| crystal | case | theory | remark | q for all EF within the Si band gap [e] |
|---|---|---|---|---|
| interstitial O near the interface of SiO2 on Si(110) | 3.2 Å into the amorphous SiO2 from interface 1, bonded to 2 Si at charge 0, bonded to 1 H + 1 Si at charge -2 | HSE06 | one site in one model; shallow levels aren't counted | 0.00 |
| P substituting for the Si atom at a dangling-bond site (three Si back bonds) near the HfSiO₄/Si(001) interface | 0.6 Å deep in Si, interface 2, bottom Si(001)/HfSiO₄ interface | r²SCAN | one site in one model; shallow levels aren't counted | 0.00 |